Simulation summary

| crystal | symmetry | system | method | N(E) within ~0.2 eV of EF [states/eV per atom] |
|---|---|---|---|---|
| hexagonal Ti-Au-Al compound TiAuAl (11-20) surface | P6₃/mmc, No. 194 | 8.8 Å thick film | PBEsol | 0.978 |